Computed values

At the scalar-relativistic MP2 level, an isolated system of one neutral iron atom and one neutral gallium atom (state: lowest found, energy reference: free atoms) (remark: not checked against measurements) shows an E_int at R = 0.25 Å of 8521.0 eV, an E_int at R = 0.3 Å of 5530.0 eV, an E_int at R = 0.35 Å of 3800.1 eV, an E_int at R = 0.7 Å of 402.1 eV, an E_int at R = 0.8 Å of 246.9 eV and an E_int at R = 0.9 Å of 150.4 eV.